First-principles data

ordered HgS0.5Se0.5 in R-3m
functional: PW91
density of states within about 0.2 eV of the Fermi level: 0.487 states/eV per atom
mean Fermi velocity: 5.427 10⁵ m/s